{"formula": "monoclinic hafnium(IV) oxide", "sg": "P21/c", "case": "Hf-site Ca, μ_tot(q = 0) = 0 μB, μ_tot(q = -1) = 1 μB, q = -1 in a metastable atomic configuration", "xc": "r2SCAN meta-GGA", "remark": "one charge is never the lowest (negative U); one vibration describes it poorly; such values missed their lab check", "effective phonon frequency ħΩ for charge state 0 in the 0/-1 configuration coordinate diagram [meV]": 58, "Huang–Rhys factor for lattice relaxation after the charge-state change 0 → -1, evaluated in charge state -1": 100, "effective phonon frequency ħΩ for charge state -1 in the 0/-1 configuration coordinate diagram [meV]": 40}